DFT results

WPt₅ (#189) was studied in HSE06, where its wavenumber of the lowest-lying optical phonon at the Brillouin zone centre (negative if imaginary) equals 68.24 cm-1.
Pb₂ScNbO₆ (#123) was studied in PBEsol (remark: doubtful), where its electron band mass equals 0.43 m₀.
TaCu₃ (#221) was studied in EAM (force field), where its wavenumber of the lowest-lying optical phonon at the Brillouin zone centre (negative if imaginary) equals 138.6 cm-1.
Mn₂CuSi (#123) was studied in PBEsol, where its ΔHf equals -0.15 eV atom⁻¹.
V₃Fe (#223) (biaxially strained by -1.5% in the (001) plane) was studied in PET-OMat-S (machine-learned potential), where its wavenumber of the lowest-lying optical phonon at the Brillouin zone centre (negative if imaginary) equals 182.9 cm-1.
Within PBEsol, CuPt (P4/nmm) is found to have a volumetric mass density of 16.25 g/cm^3, a mean nearest-neighbor separation of 2.541 Å, a unit-cell parameter a of 2.733 Å, a c lattice constant of 7.073 Å and an average of the 12 shortest interatomic distances from the Cu site of 2.605 Å. As measured, CuPt (hongshiite, R-3m) has a density of 15.63 g/cm³.
Within HSE06, Zr₂Pd₄HgAu (#65) is found to have a calculated electronic band gap of 0.00 eV.
Within PBEsol, IrPdCuGa (F-43m) is found to have a second-order elastic constant C44 of 113.7 GPa, an orientationally averaged unscreened plasma frequency of 5.282 eV, a direction-averaged ρλ of 13.24 10⁻¹⁶ Ω m², a Poisson's ratio (Voigt–Reuss–Hill average) of 0.353, an isotropic aggregate VP of 4.840 km/s and a polycrystalline shear wave velocity of 2.307 km/s.
Within PBEsol, Ag₃In₂GaO₆ (#12) is found to have a ΔHf of -1.17 eV atom⁻¹.
NbMnGa (#107) was studied in PET-OMat-S (machine-learned potential), where its G_Hill equals 43.61 GPa, its Hill Young's modulus EH equals 116.7 GPa, its second-order elastic constant C11 equals 157.2 GPa, its second-order elastic constant C12 equals 82.41 GPa, its second-order elastic constant C13 equals 111.8 GPa and its second-order elastic constant C33 equals 168.1 GPa.
Within PBEsol, Os6AlSi (P4/mmm) (remark: without LO-TO splitting) is found to have a highest optical phonon frequency at Γ of 303 cm-1.
Tl2BaCd2O4 (C2/m) was studied in HSE06, where its volumetric mass density equals 7.379 g/cm^3, its mean nearest-neighbor separation equals 2.295 Å, its unit-cell parameter a equals 12.90 Å, its b equals 3.925 Å, its c lattice constant equals 9.481 Å and its ∠(a, c) of the conventional cell equals 128.5 °.